baddeleyite (zirconia), defect pair of substitutional Cl on the O site and substitutional Sc on the Zr site, charge +1, spin 1/2, on the O site with 3 Zr at a mean 2.09 Å, about C1 symmetry, nucleus: Cl with 3 O at 2.40 to 2.73 Å, 1 Sc at 2.41 Å and 3 Zr at 2.54 to 3.09 Å, part of the defect, 2.4 Å from the atom with the most spin by HSE06 hybrid DFT (remark: this charge is never the stable one; the isotropic part lacks core polarization; in a test radical the isotropic part was over 25% off the all-electron value) -> ³⁵Cl principal hyperfine coupling constant of smallest magnitude 43.3 MHz, principal component of A(³⁵Cl) with the second-largest magnitude 43.4 MHz, ³⁵Cl principal hyperfine coupling constant of largest magnitude 112 MHz